First-principles data

PBEsol predicts that Li3TaSe2Te2 [Cmm2] (remark: without LO-TO splitting) has an ω_max(Γ) of 388 1/cm.